r2SCAN gives interstitial Be in Sc2NiAl8 in P4/mmm a binding energy of one added Be atom of -1.26 eV, a volume that one added Be atom takes up of 3.3 Å³ and a change of the cell's net moment with one Be atom added of 0.00 μB. r2SCANh predicts that Cu8Sr8BrF31 in No. 8 (remark: the magnetic order is undecided) has a largest atomic moment of 0.81 μB, a magnetisation of 0.00 T and a lead of parallel spins over the best other order of -1 meV per magnetic atom. r2SCAN predicts that Cr47C48P in P-62m (no spin) has a formation energy of 0.13 eV per atom. HSE06+D3 predicts that SnHgCu2Te2Se2 in No. 5 has a net magnetic moment of 0.00 μB per atom. r2SCAN predicts that Ru2ZnO6 in No. 150 has a formation energy of -1.15 eV per atom. r2SCAN predicts that Al5Cu6 in No. 65 has a mean energy of a set of vacancies of -0.39 eV. the study of doping limits (r2SCAN+rVV10, against HSE06's band edges) gives MgCd3S4 in P-43m a n-type doping limit below the conduction-band bottom of -0.56 eV, a p-type doping limit above the valence-band top of 0.20 eV and a higher doping limit of 0.20 eV. r2SCANh gives VBi7Lu8O32 in No. 5 a density of 9.58 g/cm³ and an energy above competing phases of 18 meV/atom. rev-vdW-DF2 gives BiGeTe3 in No. 148 a density of 6.55 g/cm³ and an energy above competing phases of 10 meV/atom. r2SCAN predicts that MoP2 in No. 36 has a shear modulus of 135 GPa and a Young's modulus of 325 GPa. r2SCAN gives the (112) surface of Zr4CuAl in I422 a work function of 3.76 eV. r2SCAN predicts that Co2Ca2I in No. 194 has a formation energy of -0.51 eV per atom. r2SCAN predicts that Ta2SrNaO6 in No. 65 has a net magnetic moment of 0.00 μB per atom. r2SCAN predicts that Bi2RhNi in No. 164 has a density of 11.93 g/cm³, an energy above competing phases of 83 meV/atom, a cohesive energy of 3.75 eV/atom and a states at Fermi level of 0.58 per eV per atom. r2SCAN+rVV10 gives Al2RhMn in No. 139 a shear modulus of 73 GPa and a Young's modulus of 188 GPa. r2SCAN gives the Zr2S3(10-1) surface in No. 12 an adsorption energy of O by r2SCAN of -0.51 eV, an adsorption energy of OH by r2SCAN of -1.03 eV and an adsorption energy of O less that of OH by r2SCAN of 0.52 eV. r2SCAN+rVV10 predicts that NbNiOs in Cmcm has a bulk modulus of 283 GPa. r2SCAN gives HgP in No. 12 a volume of 24.9 Å³ per atom. r2SCAN gives the (22-1) surface of Cu8In7AlSe8S8 in C2 a surface energy of 0.47 J/m². r2SCAN+rVV10 predicts that GeSb2Se4 in No. 166 has a net magnetic moment of 0.00 μB per atom. r2SCAN predicts that the Al2Ta3C(110) surface in No. 213 has an adsorption energy of OH by r2SCAN of -2.35 eV, an adsorption energy of Cl by r2SCAN of -2.87 eV and an adsorption energy of Cl less that of OH by r2SCAN of -0.513 eV. r2SCAN+rVV10 predicts that PtSbI in No. 131 has a shear modulus of 18 GPa and a Young's modulus of 47 GPa. r2SCAN+rVV10 gives PbCs4Cl6 in No. 167 a shear modulus of 9 GPa and a Young's modulus of 22 GPa. r2SCAN predicts that TcSc2 in No. 139 has a bulk modulus of 81 GPa. r2SCAN+rVV10 predicts that Zn3IrSr3 in No. 12 has a net magnetic moment of 0.00 μB per atom. r2SCAN+rVV10 gives SmOI in No. 129 a volume of 24.6 Å³ per atom. r2SCAN predicts that Pd5Mg2Sb in No. 55 has a net magnetic moment of 0.00 μB per atom. r2SCAN predicts that the CaSr2P2(001) surface in No. 36 (remark: may be polar) has a surface energy of 0.75 J/m². r2SCAN predicts that Pt2HfSi in Cmcm has a net magnetic moment of 0.00 μB per atom. r2SCANh gives Cd16Bi7LuSb8O48 in No. 146 a formation energy of -1.47 eV per atom. r2SCAN+rVV10 predicts that ZrTiSe4 in P2/m has a formation energy of -1.42 eV per atom. r2SCAN gives GaRhSc2 in No. 225 a bulk modulus of 116 GPa.